{"formula": "amorphous In-Ga-Zn oxide (In:Ga:Zn = 1:1:2)", "case": "O atom (bonded to 2 Ga and 1 Zn; 3.72 Å from the defect) (the lower in coupling of 2 such) at interstitial H (charge +1; as a hydroxyl; nearest metals Zn at 2.4 Å, Zn at 2.6 Å, Zn at 2.9 Å, In at 2.9 Å and In at 3.4 Å)", "xc": "HSE06 on r²SCAN geometries", "remark": "such values missed their lab check; a learned potential made the glass", "¹⁷O QCC (C_Q) [MHz]": 4.15}
{"formula": "amorphous Ga2O3", "case": "O atom (bonded to 3 Ga; 3.47 Å from the defect) at interstitial H (charge +1; as a hydroxyl; nearest metals Ga at 2.4 Å, Ga at 2.5 Å, Ga at 2.5 Å, Ga at 2.7 Å and Ga at 2.8 Å)", "xc": "r2SCAN meta-GGA", "remark": "such values missed their lab check; a learned potential made the glass", "¹⁷O QCC (C_Q) [MHz]": 6.11, "η_Q": 0.06}